Computed values

rev-vdW-DF2//r2SCAN+rVV10 gives ZrCp2Me2 adsorbed on hydroxylated α-Al2O3(0001), with 15.3 bridging OH per nm² (coverage 0.73 per nm², intact) (remark: not checked against measurements) an adsorption energy (negative if bound) of -0.75 eV.

rev-vdW-DF2 predicts that Al(N(CH3)2)2(acac) adsorbed on Al-terminated RuAl(100) (acac: acetylacetonate) (remark: this method missed its lab check) has an adsorption energy E_ads (negative = bound) of -3.39 eV and a formation energy w.r.t. Al(s) + CH4(g) + H2O(g) + NH3(g) + H2(g) of 3.41 eV.

optB88-vdW gives SiH2(NHtBu)2 adsorbed on bare C54-TiSi2(001) (coverage 0.64 per nm², intact) (remark: not checked against measurements; the slab relaxes otherwise than in r2SCAN+rVV10; the thin slab distorts; the surface is metastable, as it has a lower form; at best metastable, as a reacted form is lower in r2SCAN+rVV10) an adsorption energy (negative if bound) of -1.69 eV.

r2SCAN+rVV10 gives SiH3(OH) adsorbed on bare Cu(111) (coverage 1.14 per nm², intact) (remark: this method missed its lab check; at best metastable, as a reacted form is lower in r2SCAN+rVV10) an adsorption energy (negative if bound) of -0.77 eV.

HSE06-D3//r2SCAN+rVV10 predicts that CO2 on the 2×1 reconstructed Si(100) surface terminated by one Cl per dimer atom (coverage 0.85 per nm², intact) (remark: not checked against measurements) has an adsorption energy (negative if bound) of -0.15 eV.

rev-vdW-DF2//r2SCAN+rVV10 predicts that tricarbonyl(1,3-cyclohexadiene)ruthenium adsorbed on amorphous SiO2 with 2.1 OSiMe3 and 2.1 OH per nm² (coverage 0.69 per nm², intact) (remark: not checked against measurements; one small patch, and a learned potential made the glass; the surface is metastable, as it has a lower form) has an adsorption energy (negative if bound) of -0.70 eV.

r2SCAN+rVV10 predicts that EtSH adsorbed on bare cubic TaN(100), distorted (coverage 0.65 per nm², intact) (remark: this method missed its lab check; the thin slab distorts; the surface is metastable, as it has a lower form) has an adsorption energy (negative if bound) of -1.16 eV.

vdW-DF2 gives WOCl4 adsorbed on bare TiN(100) (coverage 0.86 per nm², intact) (remark: the same calculation in r2SCAN+rVV10 missed its lab check) an adsorption energy (negative if bound) of -3.89 eV.